MgBi4O8 (P-1) | r²SCAN | me*: 0.64 m_e
monoclinic Cu2SO3 (P2_1/c), +0.8% isotropic strain within the (010) plane | GGA-PBEsol | me*: 1.71 m_e
monoclinic HfSnBr6 (C2/m) | r2SCAN+D3(BJ) (remark: doubtful) | me*: 0.69 m_e
hexagonal indium monosulfide (InS) (P6_3/mmc), P = 4 GPa | DFT-LDA | me*: 0.13 m_e [lab value: InS (orthorhombic, Pnnm) at ambient pressure: electron mass 0.4 m_e]
orthorhombic carbon disulphide (CS2) (Pbcn) | r2SCAN+D3(BJ) (remark: doubtful) | me*: 1.38 m_e
monoclinic C3H9ClSn (P2_1/m) | rVV10 | me*: 0.59 m_e
monoclinic bismuth diselenide (BiSe2) (C2/m) | rMS-RPBEl (remark: doubtful) | me*: 0.21 m_e
CuP2MoSe6 (C2/c) | r2SCAN+rVV10 | me*: 1.19 m_e